First-principles data

DFT-r2SCAN predicts that an O atom (bonded to 2 In and 2 Zn; 3.56 Å from the defect) at an O vacancy holding one H (charge +1; as H on metal; the missing O was bonded to 1 In and 3 Zn; nearest metals Zn at 1.7 Å, In at 2.2 Å, Zn at 2.4 Å, Zn at 2.5 Å and In at 3.3 Å) in amorphous In-Zn oxide (In:Zn = 1:1) (remark: not checked against measurements; a learned potential made the glass; without the cell's charged background, about 0.2 eV higher per unit of positive charge; with the core hole its sign may differ) has an initial-state O 1s binding-energy shift (relative to its element's mean in the defect-free film) of 0.04 eV and an initial-state O 1s binding-energy shift (relative to the same atom without the defect) of 0.02 eV. one-shot HSE06 on r2SCAN+rVV10 orbitals and geometries gives a vacuum-separated ZrO2 (112) slab containing 8 cation planes and constructed from the tetragonal structure (space group P42/nmc) (indexed on a 3.6 × 3.6 × 5.2 Å cell, with 1 HCl taken up on each face per 37 Å² cell) (remark: this method missed its lab check; it may have no barrier to the lower form; sensitive to the arrangement of H; only metastable; the k-mesh can miss a band edge) an ionisation energy (from the bulk band edge, face with the higher vacuum level) of 9.59 eV and an ionisation energy (from the bulk band edge, face with the lower vacuum level) of 9.34 eV. ωB97M-V/SMD//B3LYP-D4 gives the joint attack of HF and H3O⁺ in water that cleaves the Ge–O bond of Ge(OH)3-OSiH3 (a molecular model of SiGe oxide) (3 further explicit waters, etchant at 1 mol/L, its parts already together, associative path) (remark: this method missed its lab check) an electronic energy of the reactant complex relative to the separated reactants of -46.7 kJ/mol, an electronic energy of the first transition state relative to the separated reactants (Ge-F forms and H transfer) of -39.2 kJ/mol, an electronic energy of the first intermediate relative to the separated reactants (adduct) of -61.6 kJ/mol, an electronic energy of the second transition state relative to the separated reactants (H transfer) of -58.6 kJ/mol, an electronic energy of the second intermediate relative to the separated reactants (adduct) of -64.7 kJ/mol and an electronic energy of the third transition state relative to the separated reactants (Ge-O breaks) of -51.0 kJ/mol. PBEsol + non-self-consistent spin-orbit coupling on rescaled r2SCAN geometries gives a free-standing 0.62 nm diameter [100] nanowire of NbAs [I4_1md, #109] (6 atoms per repeat, as Nb3As3) a density of states at the Fermi level of 0.731 states/(eV atom). LAK on r2SCAN geometries predicts that a Ga atom (bonded to 4 O; 3.66 Å from the defect) at an O vacancy holding two H (charge 0; as two H on metals; the missing O was bonded to 3 In; nearest metals In at 1.9 Å, In at 2.2 Å, In at 2.3 Å, Zn at 2.9 Å and Zn at 3.2 Å) in amorphous 4:2:3 indium-gallium-zinc oxide (remark: such values missed their lab check; a learned potential made the glass) has a quadrupole coupling C_Q of ⁷¹Ga of 16.8 MHz. r2SCAN+rVV10 predicts that a shorted capacitor of polar (Pca21) Hf0.5Zr0.5O2 (111) between Ru(0001) electrodes (6 cation planes thick, ordered alloy, hcp Ru strained to fit the film, abrupt single-domain model, polarization counted from cubic fluorite, with 1/2 O removed for each outermost cation at its top interface) (remark: not checked against measurements; such voltages were far off in lab checks, mostly with the wrong sign) has a built-in voltage (top electron barrier minus bottom, at zero displacement field) of -0.27 V. r2SCAN-D4/SMD//B3LYP-D4 predicts that aqueous-phase oxidation of the Ge-H bond in the GeH(GeH3)2-H cluster model of Ge by the HO2⁻ anion (6 further explicit waters, etchant at 1 mol/L, one-step oxidation) (remark: this method missed its lab check) has a Gibbs energy of the reactant complex relative to the separated reactants (25 °C) of 22.5 kJ/mol, a Gibbs energy of the transition state relative to the separated reactants (Ge-O forms, H-O forms, Ge-H breaks and O-O breaks, 25 °C) of 75.5 kJ/mol and a Gibbs energy of the product complex relative to the separated reactants (25 °C) of -335.5 kJ/mol. a mean-field microkinetic model on RPBE//rev-vdW-DF2 (worse than guessing on published processes) gives thermal ALD of Mo on Mo(110) from MoO2(acac)2, then O3, then H2 (doses: 10 Pa for 2 s then 100 Pa for 10 s then 100 Pa for 10 s, with 5 s purges, acac: acetylacetonate) (remark: this model missed its lab check; the model has no sink for the precursor's carbon, so any that stays limits growth; saturation is unsure, as dense layers rebuild the surface; no growth of Mo, with solid Mo4O11 favoured; that may be false, as this functional puts deposition too far uphill) a net Mo growth per cycle (100 °C) of 0.00 atoms/nm², a net Mo growth per cycle (200 °C) of 0.00 atoms/nm² and a net Mo growth per cycle (300 °C) of 0.00 atoms/nm². DLPNO-CCSD(T)/CBS//B3LYP-D4 plus ωB97M-V/SMD solvation predicts that the H3PO4-induced splitting of the Si–N bond in a water-solvated silicon nitride cluster (SiF3-N(SiH3)2) (3 further explicit waters, etchant at 1 mol/L, associative path) (remark: this method missed its lab check) has a Gibbs energy of the reactant complex relative to the separated reactants (25 °C) of 38.2 kJ/mol, a Gibbs energy of the first transition state relative to the separated reactants (Si-O forms, 25 °C) of 40.5 kJ/mol, a Gibbs energy of the first intermediate relative to the separated reactants (adduct, 25 °C) of 29.4 kJ/mol, a Gibbs energy of the second transition state relative to the separated reactants (H transfer, 25 °C) of 60.4 kJ/mol, a Gibbs energy of the second intermediate relative to the separated reactants (adduct, 25 °C) of 25.1 kJ/mol and a Gibbs energy of the third transition state relative to the separated reactants (Si-N breaks, 25 °C) of 38.6 kJ/mol. DFT-r2SCAN predicts that manganese diffusion by exchange with a vacancy in TaSi2 [P6_222, #180] (on Ta's site, paired with a vacancy of Ta) has a Bader charge of Mn (in the lowest state) of 0.36 e, a magnetic moment of Mn (in the lowest state) of 2.08 μB, a relaxation volume (in the lowest state) of -11.0 Å³, a shortest Mn-Si distance (in the lowest state) of 2.52 Å and a shortest Mn-Ta distance (in the lowest state) of 3.20 Å. optB88-vdW//rev-vdW-DF2 predicts that the reaction NiCp2* → Ni(cyclo[CCHCHCHCH])(Cp)* + H* on Si-terminated NiSi2(111) (remark: this method puts whole depositions too far uphill) has a reaction energy (each species adsorbed separately) of -1.11 eV. DFT-r2SCAN predicts that an N dangling bond bonded to three Ga, close to the interface of Si3N4 on polar GaN faces (1.0 Å into the GaN from interface 2, the N face, (000-1), of GaN against Si3N4, Fermi level at the VBM of GaN, against H2 molecules) (remark: one site in one model; the defect moves or rebonds away from this site; not checked against measurements) has a formation energy from the H-passivated site (charge -1) of 2.21 eV.